Simulation summary

HSE06 predicts that ordered Ba₀.₂₅Sr₀.₇₅O₂ in #69 has an average volume per atom of 16.0 Å³/atom.
r2SCAN predicts that Au substituting for Si in Pt3Si in C2/m (1 in 8) has a cell length a of 7.812 Å, a unit-cell edge length b of 7.818 Å, a lattice parameter c of 5.432 Å, a mean dopant–neighbour distance over the 6 closest atoms of 2.696 Å and a relative change in volume per atom of 0.958 %.
LDA gives Cd_Mn in CsMnF₄ in #85 (1 out of 4) a net spin magnetic moment per cell of 11 Bohr magnetons and a maximum site-projected spin moment of 3.719 Bohr magnetons.
PET-OMat-S (machine-learned potential) gives a neutral Ca vacancy (20-fold site) in Ca3Ag2Zn7 in C2/m (36-atom cell, from the pure elements) a formation energy of 2.21 eV.
PBEsol gives Cu substituting for Zn in MgCdZn2S4 in I-42m (1 in 8) an energy of substitution of 1.84 eV.
AM05+U gives Na substituting for Ni in NiAl2O4 in I41/amd (1 in 4) an electron spin polarization in an energy window around E_F of -99.99 %, a net spin magnetic moment per cell of 7 Bohr magnetons and a maximum site-projected spin moment of 1.908 Bohr magnetons.
SCAN predicts that WNbPt₂ in #12 has an average DOS within approximately ±0.4 eV of the Fermi level of 0.613 states/eV per atom.
r²SCAN+rVV10 predicts that the (001) surface of Ti3Ni2Si4 in C2/m (13.6 Å film) has an E_vac − E_F of 3.92 eV.
r²SCAN+SOC predicts that Hf_Zr in Zr₂Pd₉Al in #123 (1 out of 4) (remark: doubtful: it includes the strain energy of another functional's geometry) has an energy of substitution of -0.13 eV.
r²SCAN+SOC predicts that a (001)-oriented BaPdZn₂ surface in #63 (3.8-Å-thick slab) (remark: doubtful: it includes the strain energy of another functional's geometry) has a surface energy γ of 0.72 J/m^2.
HSE06 gives a (010)-oriented In₂AlNP₂ surface in #44 (7.9-Å-thick slab) a calculated band gap of 0.85 eV.
mBEEF predicts that ilmenite nickel titanate in #148 (remark: not the ground state) has a maximum site-projected spin moment of 1.652 Bohr magnetons. Experimentally, it has an ordered moment of 2.2 μB (trigonal, for Ni, 4.2 K).
HSE06 predicts that V₅Se₄ in #87 has an average DOS within approximately ±0.4 eV of the Fermi level of 0.447 states/eV per atom.
r²SCAN+SOC gives Rh substituting for Au in B11 TiAu in P4/nmm (1 in 16) an average DOS within approximately ±0.4 eV of the Fermi level of 0.598 states/eV per atom.
PBEsol predicts that the (11-20) surface of SrPdSb in P-6m2 (11.3 Å film) has a calculated band gap of 0.00 eV.
HSEsol gives the (001) surface of Sb5Se8 in F-43m (5.8 Å film) an average DOS within approximately ±0.2 eV of the Fermi level of 0.312 states/eV per atom.
PBEsol predicts that Ni₃AsS in #26 has a compression modulus of 143 GPa.
PBEsol gives LiScZrCoCu₂Al₃ in #6 an average DOS within approximately ±0.4 eV of the Fermi level of 0.720 states/eV per atom.
r2SCAN predicts that CdHg3Te4 in I-42m has a compression modulus of 40 GPa.
SevenNet-l3i5 (machine-learned potential) predicts that Al_In in TiAuIn₂ in #123 (1 out of 16) has an energy of substitution of -0.62 eV.
r2SCAN predicts that Ge_Sb (5-fold site) in a sheet of InSb₂S₄F (1 out of 8) has an energy of substitution of 0.64 eV.
PBEsol gives the (001) surface of WAl in P4/nmm (11.6 Å film) a surface energy γ of 1.41 J/m^2.
BEEF-vdW predicts that a (0001)-oriented Mg₂In₇ surface in #162 (14.6-Å-thick slab) (remark: doubtful: the k-mesh, or the interpolation on it, may be too coarse) has an average DOS within approximately ±0.2 eV of the Fermi level of 0.435 states/eV per atom.
PBEsol gives neutral Vac_Br (site 2 of 3) in Li₃LuBr₆ in #5 (30-atom simulation cell, with respect to the elemental phases) a formation energy of 4.15 eV.
r2SCAN gives neutral Vac_Pd in Co₄PdNi in #187 (54-atom simulation cell, with respect to the elemental phases) a formation energy of 0.88 eV.
HSE12s gives a (101̄0)-oriented MnAl₅ surface in #189 (4.0-Å-thick slab) a total magnetic moment per atom of 0.56 μ_B/atom.
r2SCAN gives Ir_Sb in Y₃SbO₇ in #63 (1 out of 4) a net spin magnetic moment per cell of 2 Bohr magnetons and a maximum site-projected spin moment of 1.040 Bohr magnetons.
r²SCAN+rVV10 predicts that the (010) surface of CaMgNi2In4 in Amm2 (6.3 Å film) (remark: doubtful: it includes the strain energy of another functional's geometry) has a surface energy γ of 1.20 J/m^2.
PBEsol predicts that the (110) surface of CoNiCuAl3 in P4mm (4.1 Å film) has an average DOS within approximately ±0.2 eV of the Fermi level of 0.752 states/eV per atom, an electron spin polarization in an energy window around E_F of -26.34 % and a maximum site-projected spin moment of 0.494 Bohr magnetons.
r²SCAN+D3(BJ) gives ordered MoSe₀.₅Te₁.₅ in #6 an average spacing between neighboring layers of 6.959 Å.
HSE06 gives the (100) surface of Zn5Se2Te3 in Imm2 (4.2 Å film) an ionization potential of 6.14 eV.
TPSS gives O_Cl (2-fold site) in MgTl₂Cl₄ in #12 (12.5% O substitution) a net spin magnetic moment per cell of 1 Bohr magnetons and a maximum site-projected spin moment of 0.694 Bohr magnetons.